We ran mBJ on LiNbO3-type TiMgO₃ (R3c, no. 161) (remark: doubtful) and found that its conduction-band effective mass is 1.82 m_e. When PtZrS₄ (P2/m, no. 10) is calculated with rev-vdW-DF2, the conduction-band effective mass is 0.41 m_e. When AgCs₂SbCl₆ double perovskite (+2% biaxial strain in the (110) plane, other dimensions held) is calculated with DFT-r2SCAN (remark: doubtful), the conduction-band effective mass is 0.36 m_e. When PbLa2ZrO6 (R32) is calculated with DFT-PBE, the conduction-band effective mass is 1.76 m_e. We ran PBE+D3(BJ) on WS2 (P63/mmc) (+3.6% biaxial strain in the (0001) plane) and found that its conduction-band effective mass is 0.41 m_e. We ran GFN1-xTB (tight binding) on a two-dimensional structure of B₂PN (-0.8% uniaxial strain along a shortest lattice vector) and found that its conduction-band effective mass is 0.54 m_e. When matlockite-type SrFCl (P4/nmm, no. 129) is calculated with DFT-r2SCAN, the conduction-band effective mass is 0.55 m_e. We ran DFT-PBEsol on Y₂InScO₆ (R3, no. 146) (-3% biaxial strain in the (10-10) plane, other dimensions held) and found that its conduction-band effective mass is 0.49 m_e. When ordered Sn₀.₇₅Si₀.₂₅O₂ (R3̄, no. 148) (+0.8% biaxial strain in the (0001) plane) is calculated with vdW-DF2, the conduction-band effective mass is 0.16 m_e. When 2H-CuYO₂ (P6₃/mmc, no. 194) is calculated with DFT-PBE, the conduction-band effective mass is 0.73 m_e. We ran DFT-PBE on NbInCs₄Br₁₂ (R3̄m, no. 166) (remark: doubtful) and found that its conduction-band effective mass is 2.67 m_e. When SnGe₂O₆ (C2, no. 5) (+1.2% biaxial strain in the (001) plane) is calculated with DFT-r2SCAN, the conduction-band effective mass is 0.40 m_e. When TiHfZrSr₃O₉ (Amm2, no. 38) (at 5 GPa) is calculated with DFT-PBEsol, the conduction-band effective mass is 0.60 m_e. When Ca₃AsSb (Pmm2, no. 25) (+1% biaxial strain in the (001) plane) is calculated with RPBE (remark: doubtful), the conduction-band effective mass is 0.78 m_e. We ran DFT-PBEsol on ferroelectric orthorhombic ZrO₂ (-2% biaxial strain in the (001) plane) (remark: doubtful) and found that its conduction-band effective mass is 1.13 m_e. When ordered KCl₀.₅Br₀.₅ (R3̄m, no. 166) (+1% biaxial strain in the (0001) plane) is calculated with AM05, the conduction-band effective mass is 0.42 m_e.